[LAK on r2SCAN geometries] amorphous ternary oxide containing indium and zinc in a mole ratio of 1 to 1, Zn atom (bonded to 4 O; 3.16 Å from the defect) at an O vacancy with one H 3.6 Å away (charge -1; as H on metal; the missing O was bonded to 1 In and 3 Zn; the metals nearest to the vacant site are In at 2.0 Å, Zn at 2.1 Å, In at 2.4 Å, In at 2.6 Å and Zn at 3.1 Å) (remark: such values missed their lab check; a learned potential made the glass; it may ionize in a larger cell; metals trap two of the electrons, and in HSE06 such forms are almost never as stable as charge +1): C_Q(⁶⁷Zn) = 17.7 MHz
[HISS] Si on As's site with added H near the interface of Al2O3 on As-terminated In0.5Ga0.5As(001), at a depth of 3.8 Å in In₀.₅Ga₀.₅As, measured from interface 1 between its upper As-terminated (001) face and Al₂O₃ (remark: one site in one model; not checked against measurements): ΔE(passivation) with H₂ molecules as the source or sink of atoms, for εF at midgap in In₀.₅Ga₀.₅As (negative values exothermic) = -0.15 eV
[DFT (r2SCAN)] Mo (Im-3m), Si-F pair (Si on Mo's site and F off-centre on a vacant Mo site), 108-site supercell, 3.34 Å apart, on lattice sites 2.73 Å apart, sharing 1 host neighbour, F beside 5 Mo: shortest F-Mo interatomic distance = 2.19 Å, off-centre shift of fluorine relative to its lattice site = 1.04 Å
[ωB97X-D3(BJ)] gas-phase reaction of the precursor Rh(hfac)(CO)₂ with the co-reactant NH₃, giving RhH(hfac)(NH₂)(CO)₂ by oxidative addition, hfac: hexafluoroacetylacetonate: Hirshfeld charge of Rh in the first reactant = 0.25 e, reacting N-H bond distance in reactant 2 = 1.01 Å, N-H Mayer BO (reacting bond, reactant 2) = 1.00, N Hirshfeld charge (reactant 2) = -0.33 e
[rev-vdW-DF2//r2SCAN+rVV10] β-ZrF4(100) with one added ZrF4 unit, reaction Zr* + 4 F* + 2 Hdmae(g) → ZrF2(dmae)2(g) + 2 HF(g) (dmae = 2-dimethylaminoethoxide) at the added Zr atom (originally bonded to 6 F), 1.54 nm² cell (remark: r2SCAN+rVV10 missed its lab check on which materials etch): overall reaction energy per removed atom = 1.20 eV
[TASK] N on Si's site near the interface of pseudomorphic Si0.75Ge0.25 on Si(001), 0.3 Å deep in Si₀.₇₅Ge₀.₂₅, measured from interface 1 (remark: one site in one model; shallow levels aren't counted): stable defect charge at EF − EV = 0, with EV that of Si₀.₇₅Ge₀.₂₅ = 0.00 e, q(EF = E_CBM), Si₀.₇₅Ge₀.₂₅ = -1 e
[DFT (r2SCAN)] In-Ga-Zn oxide (amorphous, 3:2:1 metal atomic ratio), O atom (bonded to 2 In, 1 Ga and 1 Zn; 2.46 Å from the defect) at an O vacancy with two H 2.1 and 4.1 Å away (charge +2; as one H on metal and a hydroxyl; the missing O was bonded to 1 In and 2 Ga; the metals nearest to the vacant site are Ga at 2.4 Å, In at 2.5 Å, Ga at 2.6 Å, In at 3.2 Å and In at 3.3 Å) (remark: not checked against measurements; a learned potential made the glass; without the cell's charged background, about 0.2 eV higher per unit of positive charge; with the core hole its sign may differ): O 1s binding energy shift without final-state effects, relative to the O average in the defect-free film = 0.38 eV, O 1s BE shift (initial state only, same atom, defective minus pristine) = 0.42 eV
[DFT (r2SCAN)] amorphous ternary oxide containing gallium and zinc in a mole ratio of 1 to 5, Zn atom (bonded to 4 O at 1.90 to 2.07 Å), pristine structure from quench run 7 (remark: such values missed their lab check; a learned potential made the glass): C_Q(⁶⁷Zn) = 23.4 MHz, quadrupolar asymmetry = 0.89